First-principles data

Pd substituting for Pt in Ir3Pt [P4/mmm] (1 in 8) was studied in DFT (PBEsol), where its N(E) within ~0.4 eV of EF equals 1.044 states/eV per atom. Pt₄PdAu [No. 123] was studied in BEEF-vdW, where its N(E) within ~0.4 eV of EF equals 1.403 states/eV per atom. Neutral Mo on the Se site (MoSe) (site 3 of 6) in TaWMoSe₆ [No. 8] (27-atom cell) was studied in r2SCAN meta-GGA, where its N(E) within ~0.4 eV of EF equals 0.291 states/eV per atom. Within DFT (PBEsol), ZrCo₄Cu [No. 216] is found to have a N(E) within ~0.4 eV of EF of 1.225 states/eV per atom, a spin polarization near the Fermi level of -55.67 % and a maximum local spin moment of 1.146 μ_B. A neutral missing Ni atom (VNi) in MgHfNi₄ [No. 216] (24-atom cell) was studied in HSE06 hybrid DFT, where its N(E) within ~0.4 eV of EF equals 0.454 states/eV per atom. Within HISS, Mn₂Co₈Al₅In [No. 10] is found to have a N(E) within ~0.4 eV of EF of 0.248 states/eV per atom, a spin polarization near the Fermi level of -2.70 % and a maximum local spin moment of 3.879 μ_B. Within r2SCAN+SOC, Ba₂Cu₄SnGe₃ [No. 115] is found to have a N(E) within ~0.4 eV of EF of 0.478 states/eV per atom. Within DFT (PBEsol), a neutral Ni-on-Fe antisite (next to 6 Ni and 6 Pt) in Fe3Pt4Ni5 [P-4m2] (48-atom cell) is found to have a N(E) within ~0.4 eV of EF of 0.969 states/eV per atom, a spin polarization near the Fermi level of -49.84 %, a total spin moment per cell of 52.74 μ_B and a maximum local spin moment of 3.084 μ_B. Within MS0, CsCl-type cobalt monosilicide [No. 221] is found to have a N(E) within ~0.4 eV of EF of 0.190 states/eV per atom, a spin polarization near the Fermi level of 0.23 % and a maximum local spin moment of 0.965 μ_B. Ti₂TaNbRu₂Al₁₀ [No. 139] was studied in TPSS, where its N(E) within ~0.4 eV of EF equals 0.645 states/eV per atom and its enthalpy of mixing ΔH_mix from the P4/mmm end members TiTaRuAl₅ and TiNbRuAl₅ equals -0.138 meV atom⁻¹. Within DFT (PBEsol), copper [No. 225] is found to have a N(E) within ~0.4 eV of EF of 0.299 states/eV per atom. Within PBEsol+SOC, Sn replacing Al (SnAl) in Ti₂AgAl₃ [No. 166] (1 in 12) is found to have a N(E) within ~0.4 eV of EF of 0.863 states/eV per atom, a total spin moment per cell of 0.026 μ_B and a maximum local spin moment of 0.006 μ_B.